According to RPBE, Ca2MgCu2 (space group C2/c) has a ΔE_H (RPBE) of -0.37 eV.

According to HSE06, Ba₆ScCr(BO₃)₆ (space group R3̄) (remark: the magnetic order is undecided) has a maximum on-site magnetic moment of 2.47 μ_B, a μ0M of 0.08 T and a FM stabilisation energy against the most favourable competing order of 0.0 meV per magnetic atom.

According to r2SCAN+rVV10, ordered Ba₀.₅Ca₀.₅O₂ (space group C2/m) has a magnetic moment per atom of 0.00 μB/atom.

At the the study of adsorption in HSE06+D4 (starting from r2SCAN's structures) level, the (101̄0) surface plane of Sc-Rh-In compound Sc₃Rh₂In₃ (space group P6̄2m) shows a HSE06-D4 Ead of O of -1.92 eV.

At the r2SCAN, against HSE06's band edges level, a Pt-for-Ag substitution in Ag₂CuAsO₄ (space group P1) shows a donor ionization energy of 0.40 eV, a deepest defect level measured from the nearest band edge of 0.40 eV, a photon energy ħω_max at the maximum of the defect emission band of 0.38 eV and a classical capture barrier of 0.11 eV.

At the r2SCAN level, the Sc-Mg-Ru compound Sc₂Mg₃Ru (space group P4/mmm) shows an enthalpy of formation of -0.29 eV per atom.

At the r2SCAN+rVV10 level, barium gallium nitride (Ba₁₉Ga₉N₉) (space group C2/m) shows a mass per unit volume of 5.34 g/cc, a formation energy ΔEcp relative to the most competing phases of 39 meV/atom, a cohesion energy of 3.67 eV per atom and a DOS(EF) of 0.25 per eV per atom.

At the r2SCAN level, the (1 0 0) surface plane of Fe-Ni compound Fe₅Ni₃ (space group P4/mmm) shows a γ_surf of 2.40 J/m².

According to r2SCAN+U, Ba3Cr4(AsP3O12)(PO4)5 (space group P1) has a V/N of 13.2 Å³ per atom.

At the r2SCAN level, lead zirconium ruthenium oxide (Pb₁₅Zr₁₆RuO₄₈) (space group P1) shows a V/N of 14.6 Å³ per atom.

According to HISS, CuPt-ordered Ga₀.₅Al₀.₅As has a HISS-predicted energy gap of 2.07 eV and a calculated HISS minimum direct gap minus fundamental gap of 0.00 eV.

According to r2SCAN, the (0001) surface plane of Sc-Fe-Sn compound ScFe₆Sn₆ (space group P6/mmm) has a γ_surf of 0.98 J/m².

At the r2SCAN+rVV10 level, the Y-Mn-Ir compound YMnIr (space group Pnma) shows a mass per unit volume of 9.73 g/cc, a formation energy ΔEcp relative to the most competing phases of -59 meV/atom, a cohesion energy of 5.83 eV per atom and a DOS(EF) of 0.43 per eV per atom.

According to r2SCAN, the (2 1 1) surface plane of iron nickel boride (Fe₂NiB) (space group I4̄) has a γ_surf of 2.61 J/m².

At the r2SCAN level, praseodymium borate (space group Pnma) shows a mass per unit volume of 5.53 g/cc and a formation energy ΔEcp relative to the most competing phases of -97 meV/atom.

According to r2SCAN, the (3 0 1) surface plane of In-Sn-Bi compound In₄SnBi₄ (space group I4/m) (remark: on (301), C nearest to Sn, O to In) has an Ea(CO₂(g) dissociative adsorption, r2SCAN) of 1.429 eV.

At the r2SCANh level, Ag₈Zn₁₅Ga₈SnS₃₂ (space group I4̄) shows a calculated fundamental gap including spin–orbit effects of 1.76 eV, a mass per unit volume of 4.41 g/cc and a formation energy ΔEcp relative to the most competing phases of 30 meV/atom.

At the r2SCAN level, the (101̄2) surface plane of Pt-Be compound Pt₃Be₂ (space group P3̄m1) shows a γ_surf of 2.06 J/m².

At the r2SCAN level, the La-Ag-Bi compound LaAg₂Bi₂ (space group P4/nmm) shows a calculated E_gap of 0.00 eV.

Experimentally, SnSe2 (P-3m1) has a formation enthalpy of -124.7 kJ/mol (298 K). According to r2SCAN+rVV10, tin diselenide (space group I4/mcm) has an enthalpy of formation of -0.23 eV per atom.

According to r2SCAN+rVV10, Ba₂CdTeO₆ (space group Fm3̄m) has an enthalpy of formation of -2.25 eV per atom.

At the r2SCAN level, the (11-23) surface of Mg2RhZn3 (space group R-3m) shows a γ_surf of 1.32 J/m².

At the r2SCAN level, a dilute H solute in Hf4Zr3N8 (space group C2/m) shows an E_sol(H_N) of 1.95 eV, a heat of solution of hydrogen on the nitrogen sublattice at the solubility limit of 2.01 eV and a volume change per H atom substituting for N of 0.4 Å^3.

At the r2SCAN level, the (121) surface of Ga2TeSe4 (space group I4/m) shows a γ_surf of 0.29 J/m².